Simulation summary

With DFT (PBEsol), we obtain for orthorhombic Rb₃KC₄O₄ (Amm2) an E_form of -0.86 eV/atom.

Calculations on trigonal LaAlPbGe (P3m1) with DFT (LDA) yield an E_form of -0.38 eV/atom.

With rev-vdW-DF2, we obtain for Ti3MoC4 (R-3m) (remark: doubtful: it includes the strain energy of another functional's geometry) an E_form of -0.76 eV/atom.

With r²SCAN+D3(BJ), we obtain for monoclinic Ta₂MoWS₃Se₅ (Cm) an E_form of -0.92 eV/atom.

Calculations on Pb7S6Te (R-3m) with DFT (r2SCAN) yield an E_form of -0.65 eV/atom.

Calculations on tetragonal CeCoSb₂ (P4/nmm) with PET-OMat-S (machine-learned potential) yield an E_form of -0.63 eV/atom.

With hybrid DFT (HSE06), we obtain for tetragonal Na₂GaAlO₄ (I4̄) an E_form of -2.33 eV/atom.

With DFT (r2SCAN), we obtain for orthorhombic Ti₅VSn₂O₂ (Amm2) an E_form of -1.23 eV/atom.

Calculations on In2AlPSb2 (I-4m2) with DFT (r2SCAN) yield an E_form of -0.26 eV/atom.

With hybrid DFT (HSE06), we obtain for orthorhombic ordered W₀.₇₅Mo₀.₂₅N (Pmn2₁) (remark: doubtful: it includes the strain energy of another functional's geometry) an E_form of -0.08 eV/atom.

Calculations on tetragonal Fe₈Ga (I4/mmm) with DFT (PBEsol) yield an E_form of -0.04 eV/atom.

Calculations on tetragonal Nb₆WPt (I4/mmm) with DFT (PBEsol) yield an E_form of -0.16 eV/atom.

With hybrid DFT (HSE06), we obtain for monoclinic Mg₅SeS₃Te (Cm) an E_form of -1.36 eV/atom.

Calculations on tetragonal LaRh₄Sn₆ (I4̄2m) with BLYP (remark: doubtful: it includes the strain energy of another functional's geometry) yield an E_form of -0.36 eV/atom.

With hybrid DFT (HSE06), we obtain for Mg6Si2N (Fm-3m) (remark: doubtful: it includes the strain energy of another functional's geometry) an E_form of -0.23 eV/atom.

Calculations on tetragonal Ir₄PtAl₅ (P4/mmm) with PET-OMAD-S (machine-learned potential) (remark: doubtful: it relaxed to a cell whose proportions differ from the given one's by over 8%) yield an E_form of -0.92 eV/atom.

Calculations on tetragonal Ir₂ZnGa (P4/mmm) with DFT (PBEsol) yield an E_form of -0.33 eV/atom.

Calculations on monoclinic Si₂C₃ (Cm) with vdW-DF3-opt1 (remark: doubtful: it includes the strain energy of another functional's geometry) yield an E_form of 0.19 eV/atom.

Calculations on Zr2Ru3NiSi2Ge (Amm2) with WC (remark: doubtful: it includes the strain energy of another functional's geometry) yield an E_form of -0.64 eV/atom.

With hybrid DFT (HSE06), we obtain for Cu2ZrF8 (I422) an E_form of -2.77 eV/atom.

With DFT (LDA), we obtain for LiInSi₂O₆ clinopyroxene (remark: doubtful: it includes the strain energy of another functional's geometry) an E_form of -2.77 eV/atom.

With r²SCAN+D3(BJ), we obtain for RbHS (P21/m) an E_form of -0.97 eV/atom. When RbHS (R-3m) is measured, the formation enthalpy is -62.4 kcal/mol, or -0.902 eV/atom (298 K).

With DFT (r2SCAN), we obtain for Sc2HfRu3 (P4/mmm) an E_form of -0.71 eV/atom.

Calculations on a free-standing 2D crystal of monoclinic Sn₄GeS₄Se₆ (Cm) (1 layer) with r²SCAN+D3(BJ)-ATM yield an E_form of -0.37 eV/atom.

Calculations on tetragonal Mg₄Pd₅Au (P4/mmm) with DFT (r2SCAN) yield an E_form of -0.63 eV/atom.

Calculations on a sheet of GdSI (Pmmn) (1 layer) with PET-OMat-S+D3(BJ) (machine-learned potential) yield an E_form of -1.97 eV/atom.

With PET-OMat-S (machine-learned potential), we obtain for cubic Mn₅Ge₃ (Im3̄m) an E_form of -0.04 eV/atom.

Calculations on tetragonal Hf₄Zr₈Ag₃Au (I4/mmm) with SCAN+rVV10 (remark: doubtful: it includes the strain energy of another functional's geometry) yield an E_form of -0.19 eV/atom.

With PET-OMat-S (machine-learned potential), we obtain for Mg2Cd2Hg4Te7Se (I4mm) an E_form of -0.28 eV/atom.

With vdW-DF, we obtain for monoclinic Ca₃Hf₂SnN₆ (C2/m) an E_form of -1.44 eV/atom.

Calculations on rhombohedral Ti₇Co₆ (R3̄m) with SevenNet-0 (machine-learned potential) yield an E_form of -0.40 eV/atom.

With WC, we obtain for tetragonal Cs₂ZnF₅ (P4/mmm) (remark: doubtful: it includes the strain energy of another functional's geometry) an E_form of -2.30 eV/atom.